Simulation summary

SnV₂W₉ in #139
functional: r²SCAN
shear modulus μ: 118 GPa
modulus of elasticity: 304 GPa